DFT results

hexagonal La$_{2}$O$_{3}$(0001) hydroxylated to 10.0 OH groups/nm², Si atom (in C3H9Si; bonded to 3 C, and to O of the surface) of reacted SiMe3Cl (split into C3H9Si (on O) and Cl (on La)), adsorbate coverage of 0.83 per nm² by r2SCAN+rVV10 (remark: one of several forms of this termination; the surface is metastable, as it has a lower form; other products may be lower) => silicon–carbon bond length 1.88 Å, Si(adsorbate)-O(surface) bond distance 1.63 Å, height z (z = 0 at the top heavy atom of the adsorbate-free surface) 1.5 Å
wurtzite AlN (P6$_{3}$mc), complex formed by a Si substitutional on Al and a C substitutional on N, defect charge 0, Cs point symmetry by r2SCAN meta-GGA => bond length r(Si–C) in the defect centre 1.780 Å, total spin magnetic moment 0 μ_B